InSbO$_{3}$ in R-3, rhombohedral | r2SCAN+rVV10 | average Bader volume of In 11.3 Å3 | average Bader volume of Sb 24.4 Å3 | average Bader volume of O 15.3 Å3
LiVTeO6 in P-31c | DFT-r2SCAN | average Bader volume of Li 3.7 Å3 | average Bader volume of V 6.2 Å3 | average Bader volume of Te 8.6 Å3 | average Bader volume of O 14.0 Å3